Cr6CoGa3 (P4/mmm, tetragonal) by BEEF-vdW -> V/N 12.9 Å³/atom
Lu6Co19Ru4 (F-43m) by r²SCAN -> K0 156 GPa
MgFe3Ni3P4 (P-6m2, hexagonal) by r²SCAN -> net spin moment 0.00 μB per atom
NaLiCdSnS4 (Pc) by HSE06 with spin-orbit coupling -> calculated band gap 3.24 eV
Ba2Sr2BeO5 (C2/m, monoclinic) by r²SCAN -> net spin moment 0.00 μB per atom
Cu2RhO2F (P21/m, monoclinic) by r²SCAN -> ΔEf -0.94 eV atom⁻¹
NiPdCu2 (P4/mmm, tetragonal) by GGA-PBEsol -> mass density 10.16 g/cm³, decomposition energy ΔEd (compound minus competing phases) 69 meV/atom, electronic density of states at the Fermi level N(EF) 0.80 per eV per atom
NiTh4N3 (Cmcm, orthorhombic) by r²SCAN -> rigidity modulus 70 GPa, modulus of elasticity in tension 181 GPa